Simulation summary

Within HSE06+D3(BJ), In2SeS4 [C2/m] (remark: doubtful: it includes the strain energy of another functional's geometry) is found to have a mixing energy relative to In2Se5 and In2S5 in the C2/m structure of -70.69 meV atom⁻¹.

Within SOGGA, alpha′-Ag3In [Pm-3m] (remark: doubtful) is found to have a density of states within about 0.4 eV of the Fermi energy of 0.307 states/eV per atom.